{"formula": "OsAsTe", "sg": "P21/c", "xc": "DFT (r2SCAN)", "electric field gradient (EFG) V_zz at arsenic nuclei [×10²¹ V/m²]": 18.2, "η of the EFG at As": 0.99, "magnitude of C_Q(As) [MHz]": 137, "max. NQR freq. (As) [MHz]": 78.6, "electric field gradient (EFG) V_zz at tellurium nuclei [×10²¹ V/m²]": 11.4, "η of the EFG at Te": 0.40}
{"formula": "AgLuSe2", "sg": "P-3m1", "xc": "DFT (r2SCAN)", "electric field gradient (EFG) V_zz at silver nuclei [×10²¹ V/m²]": 0.22, "η of the EFG at Ag": 0.00, "electric field gradient (EFG) V_zz at lutetium nuclei [×10²¹ V/m²]": -0.82, "η of the EFG at Lu": 0.00, "magnitude of C_Q(Lu) [MHz]": 69.1, "max. NQR freq. (Lu) [MHz]": 14.8}
{"formula": "WTiMgO6", "sg": "P-31c", "xc": "hybrid DFT (HSE06)", "calculated energy band gap [eV]": 4.4}
{"formula": "Sr3GeCl2", "sg": "Immm", "xc": "hybrid DFT (HSE06)", "calculated energy band gap [eV]": 0.4}
{"formula": "CuBi3O6", "sg": "Cmc21", "xc": "hybrid DFT (HSE06)", "calculated bandgap E_g for a single spin orientation [eV]": 1.74}
{"formula": "SrLiKCl4", "sg": "P21/m", "xc": "r2SCAN+rVV10", "electron effective mass [mₑ]": 0.47}
{"formula": "Au2Pd3Ti2", "sg": "C2/m", "xc": "DFT (r2SCAN)", "⟨V_Bader⟩(Ti) [Å3]": 9.7, "⟨V_Bader⟩(Pd) [Å3]": 16.9, "⟨V_Bader⟩(Au) [Å3]": 20.4}
{"formula": "C7NBrF4", "sg": "Pna21", "xc": "r2SCAN+rVV10", "electron effective mass [mₑ]": 4.90}